crystal, case, theory, remark, substrate work function before coating [eV]
pristine Cu(100), "ordered monolayer of the phosphonic acid C2H7O3P (R-PO(OH)2 → RPO3H* + ½ H2, R = ethyl), 4.51 molecules per square nanometre, with 2 in the computational cell", optB88-vdW on rev-vdW-DF2 geometries, not checked against measurements; noisy by about 0.05 eV, 4.83